1. a-In–Ga–Zn–O with cation ratio In:Ga:Zn = 1:3:6, Zn atom (bonded to 4 O; 3.87 Å from the defect) at an O vacancy holding two H (charge +2; as one H on metal and a hydroxyl; the missing O was bonded to 1 Ga and 3 Zn; nearest metals Ga at 1.7 Å, Zn at 2.0 Å, Zn at 2.1 Å, Zn at 2.4 Å and Ga at 3.3 Å): HSE06 on r²SCAN geometries (remark: such values missed their lab check; a learned potential made the glass; includes a lasting rearrangement of the glass) C_Q (e²qQ/h) of ⁶⁷Zn -27.0 MHz
2. low-density amorphous InGaZnO4 (5.24 g/cm³), Zn atom (bonded to 3 O at 1.87 to 1.96 Å), quenched sample no. 3, free of defects: HSE06 on r²SCAN geometries (remark: such values missed their lab check; a learned potential made the glass) C_Q (e²qQ/h) of ⁶⁷Zn 46.9 MHz
3. a-In–Ga–Zn–O with cation ratio In:Ga:Zn = 1:3:2, Zn atom (with a share of the trapped electrons; neighbours O at 1.92, 2.04 and 2.10 Å; nearest metal In at 2.52 Å; 4.68 Å from the defect) at an O vacancy holding one H (charge -1; as H on metal; the missing O was bonded to 1 In, 1 Ga and 2 Zn; nearest metals Ga at 1.5 Å, Zn at 1.9 Å, Zn at 2.6 Å, In at 2.7 Å and Ga at 3.6 Å): r2SCAN meta-GGA (remark: such values missed their lab check; a learned potential made the glass; it may ionize in a larger cell; metals trap two of the electrons, and in HSE06 such forms are almost never as stable as charge +1) C_Q (e²qQ/h) of ⁶⁷Zn -21.2 MHz, electric field gradient asymmetry parameter 0.79
4. a-In–Ga–Zn–O with cation ratio In:Ga:Zn = 10:1:1, Zn atom (bonded to 4 O; 2.52 Å from the defect) at interstitial H (charge -1; as a hydroxyl; nearest metals Zn at 2.5 Å, In at 2.6 Å, In at 2.7 Å, In at 3.4 Å and In at 3.6 Å): r2SCAN meta-GGA (remark: such values missed their lab check; a learned potential made the glass; it may ionize in a larger cell; metals trap two of the electrons, and in HSE06 such forms are almost never as stable as charge +1; includes a lasting rearrangement of the glass; the sign means little, as η is near 1) C_Q (e²qQ/h) of ⁶⁷Zn -18.3 MHz, electric field gradient asymmetry parameter 0.91
5. amorphous In-Ga-Zn oxide (In:Ga:Zn = 1:1:2), Zn atom (bonded to 4 O; 3.10 Å from the defect) at interstitial H (charge -1; as a hydroxyl; nearest metals Ga at 2.5 Å, In at 2.7 Å, Ga at 2.8 Å, In at 3.0 Å and Zn at 3.1 Å): LAK on r²SCAN geometries (remark: such values missed their lab check; a learned potential made the glass; the structure isn't a minimum in HSE06; metals trap two of the electrons, and in HSE06 such forms are almost never as stable as charge +1; includes a lasting rearrangement of the glass) C_Q (e²qQ/h) of ⁶⁷Zn 35.3 MHz
6. a-In-Zn-O (cation ratio In:Zn = 1:3), Zn atom (bonded to 4 O at 1.97 to 2.06 Å), quenched sample no. 3, free of defects: r2SCAN meta-GGA (remark: such values missed their lab check; a learned potential made the glass; the sign means little, as η is near 1) C_Q (e²qQ/h) of ⁶⁷Zn 18.6 MHz, electric field gradient asymmetry parameter 0.91
7. a-In-Zn-O (cation ratio In:Zn = 1:1), Zn atom (bonded to 5 O; 2.68 Å from the defect) at interstitial H (charge -1; as a hydroxyl; nearest metals Zn at 2.5 Å, Zn at 2.6 Å, Zn at 2.7 Å, In at 2.8 Å and Zn at 3.0 Å): r2SCAN meta-GGA (remark: such values missed their lab check; a learned potential made the glass; it may ionize in a larger cell; metals trap two of the electrons, and in HSE06 such forms are almost never as stable as charge +1; includes a lasting rearrangement of the glass) C_Q (e²qQ/h) of ⁶⁷Zn 23.8 MHz, electric field gradient asymmetry parameter 0.16
8. a-In–Ga–Zn–O with cation ratio In:Ga:Zn = 2:1:1, Zn atom (bonded to 4 O at 1.92 to 2.14 Å), quenched sample no. 4, free of defects: HSE06 on r²SCAN geometries (remark: such values missed their lab check; a learned potential made the glass) C_Q (e²qQ/h) of ⁶⁷Zn 21.7 MHz
9. amorphous In-Ga-Zn oxide (In:Ga:Zn = 5:1:6), Zn atom (bonded to 5 O; 3.97 Å from the defect) at an O vacancy holding two H (charge 0; as two H on metals; the missing O was bonded to 1 In and 3 Zn; nearest metals Zn at 1.9 Å, Zn at 1.9 Å, In at 2.1 Å, Zn at 2.2 Å and In at 3.6 Å): HSE06 on r²SCAN geometries (remark: such values missed their lab check; a learned potential made the glass) C_Q (e²qQ/h) of ⁶⁷Zn 21.6 MHz
10. amorphous In-Ga-Zn oxide (In:Ga:Zn = 4:2:3), Zn atom (bonded to 4 O; 3.64 Å from the defect) at an O vacancy (charge 0; the missing O was bonded to 2 In and 2 Ga; nearest metals Ga at 1.5 Å, Ga at 1.9 Å, In at 2.4 Å, In at 2.5 Å and Zn at 3.5 Å): r2SCAN meta-GGA (remark: such values missed their lab check; a learned potential made the glass; it may ionize in a larger cell) C_Q (e²qQ/h) of ⁶⁷Zn -24.3 MHz, electric field gradient asymmetry parameter 0.66
11. a-In-Zn-O (cation ratio In:Zn = 1:5), Zn atom (bonded to 4 O; 2.58 Å from the defect) at interstitial H (charge -1; as a hydroxyl; nearest metals Zn at 2.4 Å, Zn at 2.4 Å, Zn at 2.6 Å, Zn at 2.8 Å and Zn at 2.9 Å): r2SCAN meta-GGA (remark: such values missed their lab check; a learned potential made the glass; it may ionize in a larger cell; metals trap two of the electrons, and in HSE06 such forms are almost never as stable as charge +1; includes a lasting rearrangement of the glass) C_Q (e²qQ/h) of ⁶⁷Zn 24.9 MHz, electric field gradient asymmetry parameter 0.62
12. a-In–Ga–Zn–O with cation ratio In:Ga:Zn = 4:1:1, Zn atom (bonded to 4 O; 3.97 Å from the defect) at interstitial H (charge -1; as H on metal; nearest metals Zn at 1.6 Å, In at 1.8 Å, In at 3.0 Å, Ga at 3.2 Å and In at 3.2 Å): HSE06 on r²SCAN geometries (remark: such values missed their lab check; a learned potential made the glass; usually not the lowest form at this charge) C_Q (e²qQ/h) of ⁶⁷Zn -16.4 MHz
13. amorphous In-Ga-Zn oxide (In:Ga:Zn = 3:1:1), Zn atom (bonded to 4 O; 3.49 Å from the defect) at an O vacancy (charge +2; the missing O was bonded to 3 In; nearest metals In at 2.1 Å, In at 2.2 Å, In at 2.3 Å, In at 3.2 Å and In at 3.3 Å): r2SCAN meta-GGA (remark: such values missed their lab check; a learned potential made the glass) C_Q (e²qQ/h) of ⁶⁷Zn 24.7 MHz, electric field gradient asymmetry parameter 0.28
14. a-Ga-Zn-O (cation ratio Ga:Zn = 1:1), Zn atom (bonded to 4 O at 1.92 to 2.08 Å), quenched sample no. 1, free of defects: LAK on r²SCAN geometries (remark: such values missed their lab check; a learned potential made the glass) C_Q (e²qQ/h) of ⁶⁷Zn 20.7 MHz
15. a-In–Ga–Zn–O with cation ratio In:Ga:Zn = 5:1:3, Zn atom (bonded to 4 O at 1.93 to 2.08 Å), quenched sample no. 3, free of defects: r²SCAN with semicore states (remark: such values missed their lab check; a learned potential made the glass) C_Q (e²qQ/h) of ⁶⁷Zn 23.3 MHz
16. a-In–Ga–Zn–O with cation ratio In:Ga:Zn = 1:1:4, Zn atom (bonded to 4 O; to 5 O without the defect; 3.33 Å from the defect) at an O vacancy (charge +2; the missing O was bonded to 4 Zn; nearest metals Zn at 2.0 Å, Zn at 2.1 Å, Zn at 2.2 Å, Zn at 2.8 Å and Zn at 3.3 Å): HSE06 on r²SCAN geometries (remark: such values missed their lab check; a learned potential made the glass) C_Q (e²qQ/h) of ⁶⁷Zn 45.2 MHz